Simulation summary

r2SCAN run on tetragonal Co2FeGa intermetallic (P4/mmm, no. 123) finished: nearest-neighbour Co–Fe distance = 2.45 Å, nearest-neighbour Co–Ga distance = 2.50 Å
r2SCAN run on tetragonal PdPt2Al2 intermetallic (P4/mbm, no. 127) finished: nearest-neighbour Pt–Al distance = 2.51 Å, nearest-neighbour Pd–Al distance = 2.75 Å
r2SCAN run on MgIn4Ga (C2/m) finished: nearest-neighbour In–Ga distance = 3.17 Å, nearest-neighbour Mg–In distance = 3.17 Å
r2SCAN run on rhombohedral Y3ZrNi8 intermetallic (R3m, no. 160) finished: distance between nearest nickel atoms = 2.46 Å, nearest-neighbour Y–Ni distance = 2.88 Å, nearest-neighbour Zr–Ni distance = 2.89 Å
r2SCAN run on orthorhombic Cu3Zn intermetallic (Pmmn, no. 59) finished: distance between nearest copper atoms = 2.54 Å, nearest-neighbour Cu–Zn distance = 2.56 Å
r2SCAN+rVV10 run on monoclinic C14H14CdN2O5S2 (C2/c, no. 15) finished: nearest-neighbour H–O distance = 0.98 Å, nearest-neighbour H–C distance = 1.08 Å, nearest-neighbour C–O distance = 1.26 Å, nearest-neighbour N–C distance = 1.34 Å, distance between nearest carbon atoms = 1.38 Å, nearest-neighbour C–S distance = 1.74 Å
r2SCAN run on La3Mg3AuTl2 (P-62m) finished: nearest-neighbour Mg–Au distance = 2.96 Å, nearest-neighbour Mg–Tl distance = 3.08 Å, nearest-neighbour La–Au distance = 3.18 Å
r2SCAN+U run on triclinic calcium uranium titanium oxide CaU3Ti8O24 (P-1, no. 2) finished: nearest-neighbour Ti–O distance = 1.81 Å, nearest-neighbour U–O distance = 2.15 Å, nearest-neighbour Ca–O distance = 2.30 Å
r2SCAN run on tetragonal lithium radium zirconium fluoride LiRaZr2F11 (I4/m, no. 87) finished: nearest-neighbour Li–F distance = 1.95 Å, nearest-neighbour Zr–F distance = 2.00 Å, nearest-neighbour Ra–F distance = 2.90 Å
r2SCAN+rVV10 run on rhombohedral sodium europium bromide Na3EuBr6 (R3, no. 146) finished: nearest-neighbour Eu–Br distance = 2.85 Å, nearest-neighbour Na–Br distance = 2.89 Å
r2SCAN+rVV10 run on orthorhombic cesium sodium titanium selenide CsNaTiSe3 (Cmcm, no. 63) finished: nearest-neighbour Ti–Se distance = 2.31 Å, nearest-neighbour Na–Se distance = 2.79 Å, nearest-neighbour Cs–Se distance = 3.57 Å
r2SCAN run on BaPbO3 (Imma) finished: nearest-neighbour Pb–O distance = 2.17 Å, nearest-neighbour Ba–O distance = 2.69 Å
r2SCAN run on monoclinic lithium protactinium titanium sulfide Li2PaTiS4 (P2/m, no. 10) finished: nearest-neighbour Li–S distance = 2.59 Å, nearest-neighbour Ti–S distance = 2.59 Å, nearest-neighbour Pa–S distance = 2.69 Å
r2SCAN+rVV10 run on tetragonal K2HfI2Br4 (I4/mmm, no. 139) finished: nearest-neighbour Hf–Br distance = 2.59 Å, nearest-neighbour Hf–I distance = 2.87 Å, nearest-neighbour K–I distance = 3.73 Å
r2SCAN run on tetragonal sodium terbium tungsten oxide Na5TbW4O16 (I41/a, no. 88) finished: nearest-neighbour W–O distance = 1.76 Å, nearest-neighbour Na–O distance = 2.29 Å, nearest-neighbour Tb–O distance = 2.37 Å
r2SCAN run on Rh5Ir2Pt (I4/mmm) finished: nearest-neighbour Rh–Ir distance = 2.67 Å, nearest-neighbour Rh–Pt distance = 2.70 Å
r2SCAN run on orthorhombic scandium palladium silicide Sc2Pd3Si5 (Ibam, no. 72) finished: nearest-neighbour Pd–Si distance = 2.30 Å, nearest-neighbour Sc–Si distance = 2.94 Å
r2SCAN run on tetragonal MnPd14Bi intermetallic (P4/mmm, no. 123) finished: distance between nearest palladium atoms = 2.76 Å, nearest-neighbour Mn–Pd distance = 2.78 Å, nearest-neighbour Pd–Bi distance = 2.81 Å
r2SCAN+U run on rhombohedral rubidium thallium nickel fluoride Rb2TlNiF6 (R-3, no. 148) finished: nearest-neighbour Ni–F distance = 1.94 Å, nearest-neighbour Tl–F distance = 2.19 Å, nearest-neighbour Rb–F distance = 2.84 Å
r2SCAN run on tetragonal yttrium ruthenium palladium boride YRuPd2B (P4/mmm, no. 123) finished: nearest-neighbour Ru–B distance = 2.09 Å, nearest-neighbour Pd–B distance = 2.13 Å, nearest-neighbour Y–Pd distance = 2.98 Å
r2SCAN run on orthorhombic Y6Ru5Ag intermetallic (Immm, no. 71) finished: nearest-neighbour Y–Ru distance = 2.91 Å, nearest-neighbour Y–Ag distance = 3.02 Å
r2SCAN+rVV10 run on tetragonal indium tin telluride In9SnTe6 (I4/m, no. 87) finished: nearest-neighbour Sn–Te distance = 3.09 Å, nearest-neighbour In–Te distance = 3.16 Å
r2SCAN run on orthorhombic Ta4Ir5In intermetallic (Pmmm, no. 47) finished: nearest-neighbour Ta–Ir distance = 2.77 Å, nearest-neighbour Ir–In distance = 2.85 Å
r2SCAN+rVV10 run on monoclinic InBrCl4 (C2/c, no. 15) finished: nearest-neighbour Br–Cl distance = 2.40 Å, nearest-neighbour In–Cl distance = 2.52 Å